First-principles data

BiCo7O12 in Im-3 / PBE+U / largest spin moment on one atom 1.950 μB